orthorhombic CoB in #63
functional: r²SCAN
shear modulus: 164 GPa
Young's modulus: 420 GPa

LaPdAuInBi in P4/nmm
functional: PBE
formation energy: -0.62 eV per atom

LiBO2 in P21/c
functional: the RPA on formation and cohesion (on r2SCAN's orbitals)
formation energy by the RPA: -2.59 eV per atom
cohesive energy by the RPA: 5.57 eV per atom
lab value: formation enthalpy -1019.2 kJ/mol (monoclinic, 298 K)

alpha-MnSe in Fm-3m, start: HSE06
functional: spin-polarised G₀W₀@HSE06 (with PBE+U's spin-orbit coupling added)
band gap by G0W0 from HSE06 with spin-orbit coupling: 2.59 eV
splitting of the conduction edge between the spins by G0W0 from HSE06 with spin-orbit coupling: 0.00 eV
margin from the conduction edge up to the lowest empty d level by G0W0 from HSE06 with spin-orbit coupling: 0.44 eV

monoclinic WAs$_{2}$ in #12
functional: r²SCAN
density: 10.86 g/cm³
energy above competing phases: 17 meV/atom
cohesive energy: 4.63 eV/atom
states at Fermi level: 0.35 per eV per atom

monoclinic Tl$_{4}$Ca$_{3}$O$_{9}$ in #12
functional: r²SCAN
bulk modulus: 122 GPa

K2SrCdBi2 in Pmc21
functional: HSE06
calculated band gap: 0.22 eV

tetragonal PdO$_{2}$ in #136
functional: HSE06
formation energy: -0.20 eV per atom

orthorhombic Mn$_{3}$Ge$_{2}$Sb in #63
functional: r²SCAN
formation energy: -0.14 eV per atom

tetragonal Sr$_{2}$LaMn$_{2}$O$_{7}$ in #107
functional: r²SCAN
formation energy: -2.88 eV per atom

orthorhombic Rb$_{2}$GaAlH$_{4}$ in #51
functional: r²SCAN
volume: 20.6 Å³ per atom

rhombohedral BeGe$_{2}$Te in #160
functional: r2SCAN+rVV10
formation energy: -0.12 eV per atom

tetragonal AuKCl3 in I4/mmm
functional: r2SCAN+rVV10
density: 4.13 g/cm³
energy above competing phases: 37 meV/atom
cohesive energy: 2.93 eV/atom

cubic Ba$_{2}$PdUO$_{6}$ in #225
functional: r2SCAN+U
volume: 15.5 Å³ per atom

rhombohedral TlOH in #166
functional: HSE06
calculated least direct gap: 3.03 eV

orthorhombic Sr$_{2}$FeInO$_{5}$ in #46
functional: r2SCANh
formation energy: -2.42 eV per atom